Q: What does r²SCAN give for orthorhombic Cd<sub>2</sub>HgS<sub>2</sub>Te [#44]?
A: The volume is 29 Å³ per atom.

Q: What does HSE06 give for a neutral P-on-Nb antisite in NbRhP [Pnma] (24-atom cell, from the pure elements) (remark: doubtful: it includes the strain energy of another functional's geometry)?
A: The formation energy is 2.4 eV.

Q: What does r²SCAN give for Sb substituting for Se in a sheet of Zr2VSe6 (1 in 24)?
A: The density of states within about 0.4 eV of the Fermi level is 0.314 states/eV per atom, the spin polarisation near the Fermi level is 73.84 %, the net spin moment of the cell is 7 μB and the largest spin moment on one atom is 1.697 μB.

Q: What does BEEF-vdW give for tetragonal Au<sub>2</sub>Ag [#139]?
A: The formation energy is 0.0 eV per atom.

Task: estimate the LDA result for Ta replacing Y (site 2 of 3) in monoclinic yttrium(III) oxide [#12] (1 in 18) (remark: doubtful: the moment doesn't fit the electron count, so bands are partly filled on this k-mesh).
Answer: calculated widest gap near the Fermi level 3.558 eV and calculated gap between filled and empty levels 0.000 eV
In experiments on undoped Y2O3 (cubic, Ia-3), the band gap is 5.6 eV.

Task: estimate the optB86b-vdW result for LiMoOsAl [F-43m].
Answer: density of states within about 0.2 eV of the Fermi level 0.130 states/eV per atom

Q: What does HISS give for triclinic Ba<sub>8</sub>Sr<sub>2</sub>Ca [#2]?
A: The density of states within about 0.4 eV of the Fermi level is 1.266 states/eV per atom.

Q: What does HSE06 give for the (11-20) surface of trigonal LiLuTe<sub>2</sub> [#164] (4.2 Å film)?
A: The calculated smallest direct gap is 2.562 eV.

Task: estimate the HSE06 result for the (11-20) surface of hexagonal NbCu<sub>2</sub> [#191] (8.5 Å film).
Answer: work function 4.7 eV

Task: estimate the r²SCAN+D4 result for a neutral P interstitial in Ga3AlP4 [P-1] (32-atom cell) (remark: doubtful: the moment doesn't fit the electron count, so bands are partly filled on this k-mesh).
Answer: net spin moment of the cell 0.874 μB and largest spin moment on one atom 0.230 μB

Task: estimate the PBEsol result for orthorhombic V<sub>3</sub>GaC [#63] (remark: without LO-TO splitting).
Answer: highest zone-center phonon frequency 714 cm⁻¹

Q: What does HSE06 give for the (11-20) surface of rhombohedral Na<sub>2</sub>ZrTeO<sub>6</sub> [#148] (11.1 Å film)?
A: The calculated smallest direct gap is 4.076 eV.

Q: What does LDA give for a neutral Al vacancy (4-fold site) in Ba2MgAl3Ge4 [P-4m2] (30-atom cell, from the pure elements) (remark: doubtful: it includes the strain energy of another functional's geometry)?
A: The formation energy is 0.0 eV.

Task: estimate the GW (G0W0@PBEsol) result for cubic Ba<sub>2</sub>AuSb [#225].
Answer: calculated smallest direct gap 1.328 eV

Q: What does HSE06 give for the (001) surface of Zr2In [C2/m] (20.7 Å film)?
A: The density of states within about 0.2 eV of the Fermi level is 0.643 states/eV per atom.

Q: What does r²SCAN give for the (101) surface of MgSc4Ag [P4/mmm] (12.6 Å film)?
A: The mean distance to the nearest neighbour is 3.050 Å, the distance between the film's outermost nuclei is 11.37 Å and the shortest distance between two atoms is 2.905 Å.